Simulation summary

When tetragonal LaPdAl$_{2}$Ge in I4mm is calculated with r2SCAN meta-GGA, the imaginary part of the interband dielectric function at 3 eV is 15 and the imaginary part of the interband dielectric function at 5 eV is 8.8. We ran r2SCAN meta-GGA on hexagonal YCoP in P6$_{3}$/mmc and found that its imaginary part of the interband dielectric function at 3 eV is 4.2 and its imaginary part of the interband dielectric function at 5 eV is 8.8. When tetragonal ScCu$_{5}$Al$_{2}$ in P4/mmm is calculated with r2SCAN meta-GGA, the imaginary part of the interband dielectric function at 0.5 eV is 64, the imaginary part of the interband dielectric function at 0.75 eV is 47, the imaginary part of the interband dielectric function at 1 eV is 44, the imaginary part of the interband dielectric function at 1.25 eV is 38, the imaginary part of the interband dielectric function at 1.5 eV is 26 and the imaginary part of the interband dielectric function at 2 eV is 12. When Sr2Cu2Sn3 in Cmcm is calculated with r2SCAN meta-GGA, the imaginary part of the interband dielectric function at 0.5 eV is 27, the imaginary part of the interband dielectric function at 0.75 eV is 21, the imaginary part of the interband dielectric function at 1 eV is 14, the imaginary part of the interband dielectric function at 1.25 eV is 9.8, the imaginary part of the interband dielectric function at 1.5 eV is 14 and the imaginary part of the interband dielectric function at 2 eV is 21. We ran r2SCAN meta-GGA on rhombohedral Sc$_{2}$Rh$_{3}$In$_{2}$ in R$\bar{3}$m and found that its imaginary part of the interband dielectric function at 0.5 eV is 40, its imaginary part of the interband dielectric function at 0.75 eV is 35, its imaginary part of the interband dielectric function at 1 eV is 34, its imaginary part of the interband dielectric function at 1.25 eV is 21, its imaginary part of the interband dielectric function at 1.5 eV is 20 and its imaginary part of the interband dielectric function at 2 eV is 15. When BaSr2AsN in P4/mmm is calculated with r2SCAN+rVV10, the imaginary part of the interband dielectric function at 3 eV is 7.0 and the imaginary part of the interband dielectric function at 5 eV is 5.2. When monoclinic CuAl in Cm is calculated with r2SCAN meta-GGA, the imaginary part of the interband dielectric function at 0.5 eV is 101, the imaginary part of the interband dielectric function at 0.75 eV is 47, the imaginary part of the interband dielectric function at 1 eV is 50, the imaginary part of the interband dielectric function at 1.25 eV is 54, the imaginary part of the interband dielectric function at 1.5 eV is 53 and the imaginary part of the interband dielectric function at 2 eV is 38. When cubic Nb$_{3}$Pt$_{2}$N in P4$_{1}$32 is calculated with r2SCAN meta-GGA, the imaginary part of the interband dielectric function at 0.5 eV is 146, the imaginary part of the interband dielectric function at 0.75 eV is 88, the imaginary part of the interband dielectric function at 1 eV is 49, the imaginary part of the interband dielectric function at 1.25 eV is 33, the imaginary part of the interband dielectric function at 1.5 eV is 30 and the imaginary part of the interband dielectric function at 2 eV is 25. We ran r2SCAN meta-GGA on SrMgPt2Ge2 in P-3m1 and found that its imaginary part of the interband dielectric function at 0.5 eV is 19, its imaginary part of the interband dielectric function at 0.75 eV is 17, its imaginary part of the interband dielectric function at 1 eV is 23, its imaginary part of the interband dielectric function at 1.25 eV is 18, its imaginary part of the interband dielectric function at 1.5 eV is 11 and its imaginary part of the interband dielectric function at 2 eV is 7.2. We ran r2SCAN meta-GGA on Sr2MgCu4Ga3 in P-4m2 and found that its imaginary part of the interband dielectric function at 3 eV is 5.9 and its imaginary part of the interband dielectric function at 5 eV is 4.4. We ran r2SCAN meta-GGA on tetragonal Pd$_{14}$SnTe in P4/mmm and found that its imaginary part of the interband dielectric function at 3 eV is 11 and its imaginary part of the interband dielectric function at 5 eV is 5.6. We ran r2SCAN meta-GGA on monoclinic Ba$_{2}$SrIn$_{2}$ in C2/m and found that its imaginary part of the interband dielectric function at 0.5 eV is 40, its imaginary part of the interband dielectric function at 0.75 eV is 31, its imaginary part of the interband dielectric function at 1 eV is 29, its imaginary part of the interband dielectric function at 1.25 eV is 24, its imaginary part of the interband dielectric function at 1.5 eV is 18 and its imaginary part of the interband dielectric function at 2 eV is 13. When orthorhombic Mg$_{6}$NiPd$_{5}$ in Cmmm is calculated with r2SCAN meta-GGA, the imaginary part of the interband dielectric function at 0.5 eV is 50, the imaginary part of the interband dielectric function at 0.75 eV is 29, the imaginary part of the interband dielectric function at 1 eV is 19, the imaginary part of the interband dielectric function at 1.25 eV is 15, the imaginary part of the interband dielectric function at 1.5 eV is 13 and the imaginary part of the interband dielectric function at 2 eV is 11. We ran r2SCAN meta-GGA on tetragonal Pd$_{6}$InGe in P4/mmm and found that its imaginary part of the interband dielectric function at 3 eV is 13 and its imaginary part of the interband dielectric function at 5 eV is 5.5. When trigonal Y$_{3}$As$_{2}$Te in P$\bar{3}$m1 is calculated with r2SCAN+rVV10, the imaginary part of the interband dielectric function at 3 eV is 8.8 and the imaginary part of the interband dielectric function at 5 eV is 9.3. When monoclinic La$_{6}$O$_{5}$N in C2/m is calculated with r2SCAN meta-GGA, the imaginary part of the interband dielectric function at 0.5 eV is 5.9, the imaginary part of the interband dielectric function at 0.75 eV is 1.4, the imaginary part of the interband dielectric function at 1 eV is 0.51, the imaginary part of the interband dielectric function at 1.25 eV is 0.25, the imaginary part of the interband dielectric function at 1.5 eV is 0.39 and the imaginary part of the interband dielectric function at 2 eV is 1.5. We ran r2SCAN meta-GGA on γ-TiAl and found that its imaginary part of the interband dielectric function at 3 eV is 13 and its imaginary part of the interband dielectric function at 5 eV is 11. When tetragonal CaAu$_{2}$Si$_{2}$ in I4/mmm is calculated with r2SCAN meta-GGA, the imaginary part of the interband dielectric function at 0.5 eV is 14, the imaginary part of the interband dielectric function at 0.75 eV is 21, the imaginary part of the interband dielectric function at 1 eV is 20, the imaginary part of the interband dielectric function at 1.25 eV is 12, the imaginary part of the interband dielectric function at 1.5 eV is 12 and the imaginary part of the interband dielectric function at 2 eV is 9.0. When orthorhombic LaMg$_{6}$Ag$_{6}$ in Immm is calculated with r2SCAN meta-GGA, the imaginary part of the interband dielectric function at 3 eV is 5.5 and the imaginary part of the interband dielectric function at 5 eV is 3.9. We ran r2SCAN meta-GGA on tetragonal SrPtGe$_{3}$ in I4mm and found that its imaginary part of the interband dielectric function at 3 eV is 18 and its imaginary part of the interband dielectric function at 5 eV is 7.6. We ran r2SCAN meta-GGA on tetragonal UCoAs$_{2}$ in P4/nmm and found that its imaginary part of the interband dielectric function at 0.5 eV is 34, its imaginary part of the interband dielectric function at 0.75 eV is 27, its imaginary part of the interband dielectric function at 1 eV is 22, its imaginary part of the interband dielectric function at 1.25 eV is 22, its imaginary part of the interband dielectric function at 1.5 eV is 28 and its imaginary part of the interband dielectric function at 2 eV is 19. When orthorhombic BaInSn$_{4}$ in Immm is calculated with r2SCAN meta-GGA, the imaginary part of the interband dielectric function at 3 eV is 11 and the imaginary part of the interband dielectric function at 5 eV is 5.0. When tetragonal Y$_{5}$Cu$_{2}$Au$_{3}$Al$_{15}$ in I4mm is calculated with r2SCAN meta-GGA, the imaginary part of the interband dielectric function at 0.5 eV is 25, the imaginary part of the interband dielectric function at 0.75 eV is 50, the imaginary part of the interband dielectric function at 1 eV is 30, the imaginary part of the interband dielectric function at 1.25 eV is 33, the imaginary part of the interband dielectric function at 1.5 eV is 32 and the imaginary part of the interband dielectric function at 2 eV is 26. When monoclinic Pd$_{4}$AuSb in C2/m is calculated with r2SCAN meta-GGA, the imaginary part of the interband dielectric function at 3 eV is 11 and the imaginary part of the interband dielectric function at 5 eV is 6.9. When MgIn in Pmma is calculated with r2SCAN meta-GGA, the imaginary part of the interband dielectric function at 3 eV is 5.6 and the imaginary part of the interband dielectric function at 5 eV is 1.0. When Zr2Pd9Bi in P4/mmm is calculated with r2SCAN meta-GGA, the imaginary part of the interband dielectric function at 3 eV is 16 and the imaginary part of the interband dielectric function at 5 eV is 8.0. We ran r2SCAN meta-GGA on orthorhombic Rh$_{4}$Pd in Immm and found that its imaginary part of the interband dielectric function at 3 eV is 15 and its imaginary part of the interband dielectric function at 5 eV is 3.8. When tetragonal MgCoRh$_{2}$N in P4/mmm is calculated with r2SCAN meta-GGA, the imaginary part of the interband dielectric function at 0.5 eV is 56, the imaginary part of the interband dielectric function at 0.75 eV is 46, the imaginary part of the interband dielectric function at 1 eV is 39, the imaginary part of the interband dielectric function at 1.25 eV is 37, the imaginary part of the interband dielectric function at 1.5 eV is 33 and the imaginary part of the interband dielectric function at 2 eV is 17. We ran r2SCAN meta-GGA on tetragonal MgZr$_{2}$Rh in P4mm and found that its imaginary part of the interband dielectric function at 3 eV is 16 and its imaginary part of the interband dielectric function at 5 eV is 7.6. We ran r2SCAN meta-GGA on Sc4In2O in I4/mmm and found that its imaginary part of the interband dielectric function at 0.5 eV is 14, its imaginary part of the interband dielectric function at 0.75 eV is 35, its imaginary part of the interband dielectric function at 1 eV is 41, its imaginary part of the interband dielectric function at 1.25 eV is 38, its imaginary part of the interband dielectric function at 1.5 eV is 24 and its imaginary part of the interband dielectric function at 2 eV is 14. We ran r2SCAN+rVV10 on orthorhombic LaAsSe in Cmce and found that its imaginary part of the interband dielectric function at 0.5 eV is 22, its imaginary part of the interband dielectric function at 0.75 eV is 18, its imaginary part of the interband dielectric function at 1 eV is 15, its imaginary part of the interband dielectric function at 1.25 eV is 12, its imaginary part of the interband dielectric function at 1.5 eV is 6.5 and its imaginary part of the interband dielectric function at 2 eV is 5.6. When tetragonal EuMg$_{2}$H$_{6}$ in P4/mmm is calculated with r2SCAN meta-GGA, the imaginary part of the interband dielectric function at 0.5 eV is 2.6, the imaginary part of the interband dielectric function at 0.75 eV is 1.8, the imaginary part of the interband dielectric function at 1 eV is 1.3, the imaginary part of the interband dielectric function at 1.25 eV is 1.1, the imaginary part of the interband dielectric function at 1.5 eV is 1.1 and the imaginary part of the interband dielectric function at 2 eV is 1.3.